Computed values

| Formula | Symmetry | Theory | Valley splitting at the valence band maximum (r2SCAN) [meV] |
|---|---|---|---|
| BeSnI₄ | Cm | r2SCAN with spin-orbit coupling | 0.000 |